Calculated properties

1. InSbTe2Se [No. 11]: SCAN+rVV10 formation enthalpy -0.14 eV atom⁻¹
2. LaMo2Ge2C [P4/mmm]: HSE06 hybrid DFT N(E) within ~0.2 eV of E_F 0.340 states/eV per atom, Voigt–Reuss–Hill shear modulus 105.7 GPa, VRH-averaged elastic modulus E 263.3 GPa, elastic constant C11 387.5 GPa, elastic constant C12 91.25 GPa, elastic constant C13 83.47 GPa
3. CaZn [No. 123], lattice parameters set to EuZn values: PET-OMat-S (machine-learned potential) ω_max(Γ) of the simulation cell 151.3 cm-1
4. Sr3CaN2Br2 [No. 166]: r2SCAN meta-GGA computed bandgap energy 1.61 eV